Relaxed structures from a DFT study of the etch step (*N)SiF3 + SF4(g) → *N(SF3) + SiF4(g) (SF4 breaking the last Si-N back bond; once the site has reacted with 2 HF; the site also has a dative bond) on β-Si3N4(0001) with 6.0 NH2 and 6.0 NH per nm²

They can include metastable forms, forms that only their symmetry keeps from distorting, and reference structures, such as a clean host or a free molecule. Many lattices were held, and may come from another functional. Learned potentials proposed many of the starting structures, and made any amorphous part.

A slab (3 F, 45 H, 68 N, 1 S and 44 Si atoms), relaxed in r2SCAN+rVV10 with the first 60 atoms held:
161
Lattice="13.1581 0 0 -6.5791 11.3953 0 0 0 25" pbc="T T F"
H 10.91 0.98 6
H 6.86 1.36 6
H 1.97 1.46 6
H 4.33 4.77 6
H 0.28 5.16 6
H 8.55 5.26 6
H -2.25 8.57 6
H 6.86 8.96 6
H 1.97 9.06 6
H 4.55 1.87 6.36
H -0.66 2.73 6.36
H 9.27 3 6.36
H -2.03 5.66 6.36
H 5.92 6.52 6.36
H 2.69 6.8 6.36
H 4.55 9.46 6.36
H -0.66 10.32 6.36
H -3.89 10.6 6.36
N 8.77 0 7.2
Si 10.49 0.21 7.2
Si 7.73 1.38 7.2
Si 1.52 2.21 7.2
N -0.2 2.39 7.2
N 4.61 2.43 7.2
N 8.75 2.78 7.2
N 2.19 3.8 7.2
Si 3.91 4.01 7.2
Si 1.15 5.18 7.2
Si 8.1 6.01 7.2
N -1.97 6.22 7.2
N 6.38 6.19 7.2
N 2.17 6.58 7.2
N 8.768 7.6 7.2
Si -2.67 7.81 7.2
Si 7.73 8.98 7.2
Si 1.52 9.8 7.2
N -0.2 9.99 7.2
N 4.61 10.02 7.2
N -4.41 10.38 7.2
N 4.39 0 8.65
N 10.98 1.02 8.65
N 1.97 1.37 8.65
N 6.78 1.41 8.65
Si 5.06 1.59 8.65
Si -1.15 2.42 8.65
Si 9.25 3.59 8.65
N -2.19 3.8 8.65
N 4.41 4.82 8.65
N 0.2 5.2 8.65
N 8.55 5.17 8.65
Si -1.52 5.39 8.65
Si 5.43 6.22 8.65
Si 2.67 7.38 8.65
N 4.39 7.6 8.65
N -2.17 8.62 8.65
N 1.97 8.97 8.65
N 6.78 9 8.65
Si 5.06 9.19 8.65
Si -1.15 10.02 8.65
Si -3.91 11.18 8.65
Si 10.491 0.202 10.103
Si 7.739 1.392 10.102
Si 1.499 2.212 10.094
N -0.224 2.403 10.095
N 4.633 2.424 10.095
N 8.758 2.795 10.096
Si 3.918 4 10.117
Si 1.155 5.187 10.121
Si 8.087 6.003 10.102
N -1.939 6.22 10.096
N 6.361 6.183 10.091
N 2.18 6.585 10.092
N -4.382 7.589 10.132
Si -2.661 7.8 10.104
Si 7.742 8.98 10.102
Si 1.508 9.802 10.104
N -0.214 9.987 10.095
N 4.618 10.015 10.092
N -4.381 10.366 10.09
N 2.192 11.394 10.136
N 2.197 3.802 10.187
N 2.003 1.33 11.445
Si 5.078 1.58 11.544
Si 5.425 6.228 11.55
Si 2.68 7.394 11.545
Si -3.892 11.174 11.549
N 10.988 1.003 11.558
N 6.798 1.42 11.558
Si -1.174 2.419 11.554
Si 9.244 3.608 11.557
N -2.197 3.809 11.64
N 4.413 4.807 11.587
N 0.232 5.207 11.6
N 8.53 5.178 11.557
Si -1.502 5.389 11.56
N 4.393 7.608 11.633
N -2.169 8.611 11.553
N 1.952 8.96 11.557
N 6.802 9.03 11.556
Si 5.085 9.196 11.552
Si -1.15 10.001 11.56
N -2.173 11.388 11.663
H 2.169 1.932 12.241
N -0.199 2.486 12.937
N 4.534 2.461 12.912
N 8.756 2.724 12.938
N -2.068 6.266 12.906
N 6.449 6.277 12.905
N 2.244 6.451 12.901
N -0.145 10.002 12.941
N 4.567 10.055 12.933
Si 10.476 0.228 13.023
Si 7.728 1.361 13.018
Si 8.134 6.04 13.009
Si -2.69 7.852 13.02
Si 7.72 8.996 13.033
Si 1.547 9.795 13.02
N -4.427 10.369 12.955
Si 4.024 4.079 13.102
Si 1.118 5.177 13.101
H 0.378 1.701 13.19
N -4.388 7.633 13.186
N 2.191 11.388 13.184
H 9.51 2.684 13.624
H -2.457 5.636 13.608
H 2.97 6.489 13.615
H 6.109 6.959 13.586
H 4.182 9.417 13.629
H -0.506 10.658 13.633
H 4.386 1.821 13.686
H -0.555 3.001 13.73
N 2.288 3.913 13.663
H -3.745 10.414 13.709
H -0.617 6.127 14.309
N 6.728 1.312 14.432
F 1.991 1.511 14.39
N 8.663 5.196 14.416
N 0.054 5.378 14.42
N -2.218 8.717 14.431
N 2.105 8.94 14.413
N 6.713 8.903 14.434
N 10.881 1.103 14.459
H 8.378 4.234 14.539
N 4.653 4.93 14.452
H 5.635 5.168 14.452
H 1.759 8 14.554
H -1.239 8.909 14.588
H 6.079 9.675 14.59
H 11.848 1.276 14.691
H 6.198 2.141 14.666
S 2.429 2.93 15.024
H 10.38 0.788 15.28
H 7.211 0.971 15.254
H 8.629 5.715 15.283
H -2.696 8.463 15.285
H 7.225 8.691 15.281
H 2.085 9.466 15.277
H 4.316 4.681 15.37
H 0.408 5.308 15.36
F 0.997 3.284 15.587
F 2.554 1.996 16.588
